Simulation summary

HSE06 hybrid DFT gives Ti6PtAu in Pm-3, no. 200 a density of states within about 0.2 eV of the Fermi level of 0.720 states/eV per atom.

WC gives Ti3S in R-3c, no. 167 a density of states within about 0.2 eV of the Fermi level of 1.017 states/eV per atom.

rVV10 predicts that Nb4AlC2As in P-6m2 has a density of states within about 0.2 eV of the Fermi level of 0.381 states/eV per atom.

r2SCAN meta-GGA gives ordered YTe0.5Se0.5 in R3m, no. 160 (uniaxial [11-20] strain of +0.75%) a density of states within about 0.2 eV of the Fermi level of 0.180 states/eV per atom, an energy relative to the unstrained cell of 0.396 meV/atom and a uniaxial stress, positive in tension of 0.647 GPa.